When the zinc tin oxide ZnSnO₃ (space group No. 155) (optimized starting from the rhombohedral R3 phase) is calculated with GGA-PBEsol, the calculated density is 6.739 g/cm³, the ⟨dNN⟩ is 2.033 Å, the a is 5.278 Å, the cell length c is 14.22 Å and the minimum nearest-neighbour distance for Sn is 2.041 Å.

When NbVC2 (space group R-3m) is calculated with GGA-PBEsol, the calculated density is 7.021 g/cm³, the ⟨dNN⟩ is 2.129 Å, the a is 3.051 Å, the cell length c is 14.77 Å and the Nb-site bond length averaged over the 6 nearest neighbours is 2.191 Å.

When intermetallic In₂Cu (space group No. 139) is calculated with GGA-PBE, the calculated density is 7.701 g/cm³, the ⟨dNN⟩ is 2.873 Å, the a is 3.165 Å, the cell length c is 12.63 Å and the In-site bond length averaged over the 12 nearest neighbours is 3.184 Å.

We ran GGA-PBEsol on Ca₃LaTaAl₃O₁₂ (space group No. 38) and found that its calculated density is 5.373 g/cm³, its ⟨dNN⟩ is 2.002 Å, its a is 3.832 Å, its lattice parameter b is 10.69 Å, its cell length c is 10.76 Å and its Ca-site bond length averaged over the 12 nearest neighbours is 2.704 Å.

When ordered Ta₀.₄Nb₀.₆P (space group No. 187) is calculated with GGA-PBEsol, the calculated density is 8.506 g/cm³, the ⟨dNN⟩ is 2.520 Å, the a is 3.289 Å, the cell length c is 16.58 Å and the P-site bond length averaged over the 6 nearest neighbours is 2.521 Å.

We ran GGA-PBE on the tantalum zirconium carbide TaZrC₂ (space group No. 123) and found that its calculated density is 10.24 g/cm³, its ⟨dNN⟩ is 2.281 Å, its a is 3.245 Å, its cell length c is 4.562 Å and its Zr-site bond length averaged over the 6 nearest neighbours is 2.290 Å.

When rock-salt LaTe (space group No. 225) is calculated with GGA-PBE (remark: doubtful), the calculated density is 6.495 g/cm³. In experiments on it, the density is 6.68 g/cm³ (cubic, theoretical density).

We ran GGA-PBE on the barium lead tin oxide Ba₂PbSnO₆ (space group No. 123) and found that its calculated density is 7.396 g/cm³, its ⟨dNN⟩ is 2.285 Å, its a is 4.274 Å, its cell length c is 8.562 Å and its Ba-site bond length averaged over the 12 nearest neighbours is 3.024 Å.